- wurtzite AlN in P63mc, Y on Al's site, neutral, 1e20 defects/cm³, averaged over directions: HSE06 (partly with r²SCAN force constants) + T-matrix and Boltzmann transport (remark: the same calculation in r2SCAN missed its lab check) kL (T = 300 K, boundary scattering length 20 nm) 29.0 W/m·K, kL (T = 300 K, boundary scattering length 100 nm) 58.6 W/m·K, kL (T = 300 K, boundary scattering length 1000 nm) 88.4 W/m·K
- indium gallium zinc oxide (ZnInGaO4) in No. 160, zinc vacancies, ordered structure, charge state -2, phonon-carrier scattering neglected, defect concentration 1×10²⁰ cm⁻³, directionally averaged: PBEsol (partly with r²SCAN force constants) + T-matrix and Boltzmann transport (remark: the same calculation in r2SCAN missed its lab check on dopants that give free carriers; the defect's scattering is probably a little low; the real, disordered material conducts heat much less well; a lower structure may have been missed; this charge state may not be the stable one) kL (T = 300 K, boundary scattering length 20 nm) 4.46 W/m·K, kL (T = 300 K, boundary scattering length 100 nm) 7.18 W/m·K, kL (T = 300 K, boundary scattering length 1000 nm) 11.9 W/m·K
- 4H-SiC in P63mc, Ru on Si's site, 4H polytype, hexagonal (h) Si site, neutral, 1e20 defects/cm³: HSE06 (partly with r²SCAN force constants) + T-matrix and Boltzmann transport (remark: the same calculation in r2SCAN missed its lab check; from a small supercell, whose images affect the defect strongly) in-plane (⊥ c) lattice thermal conductivity at 300 K 192 W/m·K, lattice thermal conductivity along the c axis at 300 K 167 W/m·K
- cubic indium phosphide in No. 216, S_P defect, +1 charge state, 1 × 10²⁰ defects per cm³, excluding phonon scattering by free carriers: PBEsol (partly with r²SCAN force constants) + T-matrix and Boltzmann transport (remark: the same calculation in r2SCAN missed its lab check on dopants that give free carriers; the defect's scattering is probably a little low) lattice thermal conductivity at 300 K with defect scattering from force-constant changes only 38.1 W/m·K
- zincblende aluminum arsenide in No. 216, Cl_As defect, +2 charge state, 1 × 10²⁰ defects per cm³, excluding phonon scattering by free carriers: PBEsol (partly with r²SCAN force constants) + T-matrix and Boltzmann transport (remark: the same calculation in r2SCAN missed its lab check on dopants that give free carriers; the defect's scattering is probably a little low; rough, as an atom is too loosely held to be harmonic) kL (T = 300 K, boundary scattering length 20 nm) 5.86 W/m·K, kL (T = 300 K, boundary scattering length 100 nm) 10.9 W/m·K, kL (T = 300 K, boundary scattering length 1000 nm) 14.9 W/m·K
- beta-silicon nitride in No. 176, H_N defect, uncharged defect, N sublattice (2c, on the C3 axis), H displaced from the ideal site on relaxation, orientation-averaged: r²SCAN + T-matrix and Boltzmann transport (remark: this method missed its lab check; this method makes the pure crystal's conductivity far too high; rough, as an atom is too loosely held to be harmonic) lattice thermal conductivity at 300 K for a defect concentration of 1 × 10¹⁷ cm⁻³ 204 W/m·K, lattice thermal conductivity κL (300 K, 1e18 defects/cm³) 199 W/m·K, phononic thermal conductivity at 300 K with 1 × 10¹⁹ defects per cubic centimetre 162 W/m·K, κph (T = 300 K, N_def = 1 × 10²⁰ cm⁻³) 75.8 W/m·K
- cubic boron arsenide in No. 216, Al_B defect, charge-neutral: PBEsol (partly with r²SCAN force constants) + T-matrix and Boltzmann transport (remark: the same calculation in r2SCAN missed its lab check) lattice thermal conductivity at 300 K for a defect concentration of 1 × 10¹⁷ cm⁻³ 1240 W/m·K, lattice thermal conductivity κL (300 K, 1e18 defects/cm³) 1090 W/m·K, phononic thermal conductivity at 300 K with 1 × 10¹⁹ defects per cubic centimetre 578 W/m·K, κph (T = 300 K, N_def = 1 × 10²⁰ cm⁻³) 186 W/m·K, κL at 300 K with 1 × 10²¹ defects/cm³ 68.8 W/m·K
- cubic indium arsenide in No. 216, Al_In defect, charge q = 0, n_def = 1×10²⁰ cm⁻³: PBEsol (partly with r²SCAN force constants) + T-matrix and Boltzmann transport (remark: the same calculation in r2SCAN missed its lab check; the host's gap nearly or wholly closes in this functional) kL (T = 300 K, boundary scattering length 20 nm) 2.77 W/m·K, kL (T = 300 K, boundary scattering length 100 nm) 5.60 W/m·K, kL (T = 300 K, boundary scattering length 1000 nm) 10.7 W/m·K
- carbon (C) in No. 227, Li_i defect, -1 charge state, excluding phonon scattering by free carriers: r²SCAN + T-matrix and Boltzmann transport (remark: this method missed its lab check on dopants that give free carriers) lattice thermal conductivity at 300 K for a defect concentration of 1 × 10¹⁷ cm⁻³ 2330 W/m·K, lattice thermal conductivity κL (300 K, 1e18 defects/cm³) 2250 W/m·K, phononic thermal conductivity at 300 K with 1 × 10¹⁹ defects per cubic centimetre 1730 W/m·K, κph (T = 300 K, N_def = 1 × 10²⁰ cm⁻³) 848 W/m·K, κL at 300 K with 1 × 10²¹ defects/cm³ 351 W/m·K
- α-alumina in No. 167, C_Al defect, charge state 0, 1 unpaired spin, C displaced from the lattice site, defect density 1e20 cm⁻³: r²SCAN + T-matrix and Boltzmann transport (remark: this method missed its lab check; leaves out scattering by the defect's spin or reorientation) in-plane (⊥ c) lattice thermal conductivity at 300 K 33.0 W/m·K, lattice thermal conductivity along the c axis at 300 K 33.7 W/m·K
- wurtzite ZnO in P63mc, As on O's site, neutral, 1 unpaired electron, 1e20 defects/cm³, averaged over directions: r²SCAN + T-matrix and Boltzmann transport (remark: this method missed its lab check; leaves out scattering by the defect's spin or reorientation) kL (T = 300 K, boundary scattering length 20 nm) 8.37 W/m·K, kL (T = 300 K, boundary scattering length 100 nm) 13.5 W/m·K, kL (T = 300 K, boundary scattering length 1000 nm) 18.5 W/m·K
- alpha-gallium oxide in No. 167, P_Ga defect, +2 charge state, 1 × 10²⁰ defects per cm³, excluding phonon scattering by free carriers: PBEsol (partly with r²SCAN force constants) + T-matrix and Boltzmann transport (remark: the same calculation in r2SCAN missed its lab check on dopants that give free carriers; the defect's scattering is probably a little low) in-plane (⊥ c) lattice thermal conductivity at 300 K 13.9 W/m·K, lattice thermal conductivity along the c axis at 300 K 14.4 W/m·K
- cubic boron phosphide, Y_B defect, 1×10²⁰ cm⁻³ neutral defects, Y displaced from the lattice site after relaxation: PBEsol (partly with r²SCAN force constants) + T-matrix and Boltzmann transport (remark: the same calculation in r2SCAN missed its lab check; may not be converged in the phonon mesh; from a small supercell, whose images affect the defect strongly) kL (T = 300 K, boundary scattering length 20 nm) 23.3 W/m·K, kL (T = 300 K, boundary scattering length 100 nm) 45.4 W/m·K, kL (T = 300 K, boundary scattering length 1000 nm) 66.2 W/m·K
- wurtzite beryllium oxide in No. 186, C_Be defect, +2 charge state, 1 × 10²⁰ defects per cm³, excluding scattering by free carriers, isotropic average: r²SCAN + T-matrix and Boltzmann transport (remark: this method missed its lab check on dopants that give free carriers) lattice thermal conductivity at 300 K with defect scattering from the mass difference only 343 W/m·K
- zincblende GeSi, H_i defect, ordered structure, -1 charge state, defect concentration 1×10²⁰ cm⁻³, electron-phonon scattering neglected: r²SCAN + T-matrix and Boltzmann transport (remark: this method missed its lab check on dopants that give free carriers; the real, disordered material conducts heat much less well) κ_lat at 300 K with defect-induced IFC changes alone (defect mass set to zero) 81.6 W/m·K
- zincblende gallium arsenide, Ge_Ga defect, +1 charge state, excluding phonon scattering by free carriers: r²SCAN + T-matrix and Boltzmann transport (remark: this method missed its lab check on dopants that give free carriers; the defect's scattering is probably a little low) lattice thermal conductivity at 300 K for a defect concentration of 1 × 10¹⁷ cm⁻³ 42.6 W/m·K, lattice thermal conductivity κL (300 K, 1e18 defects/cm³) 42.5 W/m·K, phononic thermal conductivity at 300 K with 1 × 10¹⁹ defects per cubic centimetre 42.3 W/m·K, κph (T = 300 K, N_def = 1 × 10²⁰ cm⁻³) 40.2 W/m·K, κL at 300 K with 1 × 10²¹ defects/cm³ 30.7 W/m·K
- bixbyite indium oxide, Ge_In defect, In(S6) site, q = +1, without phonon-carrier scattering, n_def = 1e20 cm⁻³: HSE06 (partly with r²SCAN force constants) + T-matrix and Boltzmann transport (remark: the same calculation in r2SCAN missed its lab check on dopants that give free carriers; the defect's scattering is probably a little low) kL (T = 300 K, boundary scattering length 20 nm) 3.64 W/m·K, kL (T = 300 K, boundary scattering length 100 nm) 5.98 W/m·K, kL (T = 300 K, boundary scattering length 1000 nm) 9.90 W/m·K
- wurtzite gallium nitride, Ru_Ga defect, +1 charge state, 1 × 10²⁰ defects per cm³, excluding scattering by free carriers, isotropic average: PBEsol (partly with r²SCAN force constants) + T-matrix and Boltzmann transport (remark: the same calculation in r2SCAN missed its lab check on dopants that give free carriers; the defect's scattering is probably a little low; from a small supercell, whose images affect the defect strongly) lattice thermal conductivity at 300 K with defect scattering from force-constant changes only 157 W/m·K